Simulation summary

TiSnAg<sub>2</sub>Te<sub>4</sub> (Fmm2) / PBEsol / average volume per atom: 32 Å³ per atom
HfSn4S8Se2 (C2/m), +1.5% biaxial strain in the (001) plane / HSE06+D3(BJ) / theoretical smallest direct gap: 1.852 eV
TiCu<sub>2</sub>F<sub>6</sub> (P-31m) / PBEsol (remark: without LO-TO splitting) / highest optical phonon frequency at Γ: 504 cm⁻¹
Ni<sub>2</sub>ZrSi<sub>2</sub> (I4/mmm), +2.25% shear strain between [100] and [001] / HSE06 / DOS within ~0.2 eV of E<sub>F</sub>: 0.372 states/eV per atom
V2Mn3Au (P63/mmc) / MACE-MPA-0 (machine-learned potential) / bulk modulus: 163 GPa
Mo<sub>2</sub>WSe<sub>4</sub>Te<sub>2</sub> (P3m1), +3.6% uniaxial strain along [11-20], other dimensions held / HSE06+D3 / mean nearest-neighbor separation: 2.570 Å / shortest Te nearest-neighbour distance: 2.666 Å / maximum first-shell bond length around tellurium: 2.687 Å
Zn<sub>6</sub>MgSe<sub>5</sub>Te<sub>2</sub> (R3m), +0.8% biaxial strain in the (0001) plane / r²SCAN / average volume per atom: 25 Å³ per atom
Mo3SSe5 (Cm), -0.75% biaxial strain in the (001) plane / HSE06+D3(BJ) / theoretical smallest direct gap: 1.961 eV
KH (Fm-3m) / WC / arithmetic mean of the Voigt and Reuss shear moduli: 11.04 GPa / aggregate Young's modulus Y (VRH): 26.48 GPa / C<sub>11</sub>: 31.39 GPa / C<sub>12</sub>: 6.35 GPa / C<sub>44</sub>: 10.14 GPa
β-MnO<sub>2</sub> / SCAN / theoretical smallest direct gap: 0.513 eV; vs measured: band gap 0.26 eV (β)
Al<sub>2</sub>CuNiRu (P3m1), at 3 GPa / LDA / theoretical electronic band gap: 0.0 eV
famatinite-type Cu<sub>3</sub>AsSe<sub>4</sub> / HSE06 / DOS within ~0.2 eV of E<sub>F</sub>: 0.057 states/eV per atom
NaGaTe2 (P-4m2, #115), +0.5% biaxial strain in the (001) plane / HSE06+BSE / median energy of optical excitations: 4.022 eV
ZnBeSe<sub>2</sub> (Cm) / M06-SX / theoretical electronic band gap: 3.5 eV
SnSr<sub>2</sub>Ba<sub>2</sub>S<sub>5</sub> (P1), P1 order with 50% unlike pairs / PET-OMat-S (machine-learned potential) / heat of formation: -1.8 eV/atom
Ca2TeF2 (P-3m1), -0.5% biaxial strain in the (11-20) plane / LDA / strain energy per atom: 0.392 meV per atom / mean biaxial stress (tension positive): -0.631 GPa